r2SCAN+rVV10 predicts that the band of the Ga-Cl stretch of Cl bonded to Ga (one mode per cell) at the reacting site after the step HfCl4 → HfCl3* + Cl* on bare GaN(10-10) surface with no adsorbates (1.0 nm² cell) (remark: the product may have lower forms) has an average bond length for the stretching mode of 2.192 Å and a bond-projected interatomic force constant in Cartesian coordinates of 9.8 eV/Å².